Computed values

crystal; space group; method; remark; alloy formation enthalpy from the I41/amd parent compounds YVO4 and YNbO4 [meV/atom]
Y2NbVO8; I-4m2; WC; doubtful: it includes the strain energy of another functional's geometry; 0.758